LAK ΔSCF on r2SCAN geometries gives a Ga atom (with a share of the trapped electrons; neighbours O at 1.85, 1.86 and 1.97 Å; nearest metal Ga at 2.67 Å; 1.67 Å from the defect) at an O vacancy (charge 0; the missing O was bonded to 2 Ga and 1 Zn; nearest metals Ga at 1.6 Å, Ga at 1.7 Å, Zn at 2.6 Å, Ga at 3.3 Å and Zn at 3.5 Å) in low-density amorphous InGaZnO4 (5.24 g/cm³) (remark: not checked against measurements; a learned potential made the glass) a core-level Ga 2p binding-energy shift (relative to its element's mean in the defect-free film) of -0.25 eV. ωB97M-V/SMD//B3LYP-D4 predicts that the second intermediate in the aqueous cleavage of the Si-O bond of Si(OSiH3)2(CH3)-OSiH3 (a cluster model of a low-k organosilicate) by HF with acetic acid (3 further explicit waters, etchant at 1 mol/L, its parts already together, associative path; at this point: adduct) has a Si-O Wiberg bond order (bond to the leaving group) of 0.32, an intrinsic atomic orbital charge on the central Si of 1.81 e, an intrinsic atomic orbital charge on the leaving O of -0.85 e and a Si-F Wiberg bond order (new bond) of 0.47. r2SCAN molecular dynamics predicts that a primary knock-on oxygen atom in Al2O3 (corundum structure, bonded to 4 Al, 190-atom cell at 0 K, kicked about 3° off [11-20], 24° from pointing at a bonded neighbour, on a line that passes 0.2 Å from the O atom 4.8 Å ahead) has a farthest excursion of the struck atom (after a recoil of 11.9 eV) of 1.00 Å, a farthest excursion of the struck atom (after a recoil of 17.2 eV) of 1.29 Å, a farthest excursion of the struck atom (after a recoil of 20.6 eV) of 1.48 Å, a farthest excursion of the struck atom (after a recoil of 24.8 eV) of 1.73 Å, a farthest excursion of the struck atom (after a recoil of 29.7 eV) of 2.03 Å and a farthest excursion of the struck atom (after a recoil of 35.7 eV) of 2.43 Å. hybrid DFT (HSE06) predicts that Cl on C's site in 4H-SiC (P63mc) (4H polytype, charge 0, spin 1/2, on the hexagonal site of C, about Cs symmetry, nucleus: Si with 4 C at 1.89 to 1.90 Å and 1 Si at 2.64 Å, 2.64 Å from the atom with the most spin) (remark: the isotropic part lacks core polarization) has a principal ²⁹Si hyperfine value (smallest in size) of -23.9 MHz, a principal ²⁹Si hyperfine value (middle in size) of -24.1 MHz and a principal ²⁹Si hyperfine value (largest in size) of -27.3 MHz. PBEsol ΔSCF on r2SCAN geometries predicts that the mean line of the regular W atoms inside the electrode in a stack of monoclinic HfO2(010) between W(110) electrodes (remark: one small model of the interface) has a core-level W 4f7/2 binding energy (from the Fermi level, calibrated to one measured line) of 31.09 eV. ωB97X-D3(BJ) predicts that an intermediate in the gas-phase exchange of ligands between Ga(C2H5)3 and Al(CH3)3 to give Ga(C2H5)2(CH3) and Al(C2H5)(CH3)2 (singlet, with both the old and the new bonds) has a Al-C distance (bond that the reaction forms) of 2.16 Å and a Al-C Mayer bond order (bond that the reaction forms) of 0.54. ωB97M-V without VV10//ωB97X-D3(BJ) gives gaseous InMe(CF3) (name: methyl(trifluoromethyl)indium) a dipole moment of 3.36 D. transition-state theory on rev-vdW-DF2//r2SCAN+rVV10 predicts that the reaction Ru(EtCp)2 → C14H17Ru* + H* (by C-H scission; Ru(EtCp)2 = bis(ethylcyclopentadienyl)ruthenium) at a full inhibitor layer of butanethiol (bound by BuSH → C4H9S* + ½ H2; 6.1 per nm²) on clean Co(0001) surface (1.47 nm² cell, gas at 10 Pa) (remark: not checked against measurements; a surface atom is drawn up, over an unknown barrier; from a constrained structure, not a true saddle; with estimated vibrations) has a Arrhenius activation energy of the reaction from the adsorbed state (250 °C) of 5.05 eV, a log10 of the rate constant of the reaction from the adsorbed state in s⁻¹ (250 °C) of -35.6 and a log10 of the reaction probability per collision (250 °C) of -50.6. DFT-PBEsol predicts that the band of the Si-O stretch of OH bonded to Si (mixed with the bend of OH bonded to Si; motion of the slab's own bonds; 4 modes per cell) at the reacting site before the step O-H* + Hf(MeCp)2Me(OMe) → O-Hf(MeCp)2(OMe)* + CH4 on α-cristobalite SiO2(101) with 4.9 single silanols per nm² (1.6 nm² cell) has a mean length of the stretching bonds of 1.641 Å. transition-state theory on RPBE-D3(0) on r2SCAN+rVV10 geometries gives a single H2S molecule on a free-standing h-BN monolayer with a pore formed by removing one six-membered ring and passivating each of the 6 edge atoms with one H (remark: not checked against measurements; rough, by a factor of ten or more; no tunnelling) a log10 of the rate of crossing the barrier through the sheet in s⁻¹ (per opening, from the gas at 1 bar, 25 °C) of -26.9 and a log10 of the rate of crossing the barrier through the sheet in s⁻¹ (per opening, from the gas at 1 bar, 400 °C) of -9.4. DFT-PBEsol predicts that a cluster of 6 Ru atoms on the bare (010) surface of α-MoO3 (lowest form found, unreacted with the surface) (remark: the same calculation in r2SCAN+rVV10 missed its lab check; may include a change of the surface itself; an atom lies within the surface) has an energy to detach one atom as an isolated adatom of 0.90 eV. r2SCAN + Landauer transport predicts that the Σ25 (534)[11-2] symmetric tilt grain boundary in bcc W (remark: this method missed its lab check) has a specific resistance of 1.31 fΩ m², a mean electron reflection probability of 52.3 % and a Landauer conductance per area of 0.4006 ×10¹⁵ S/m².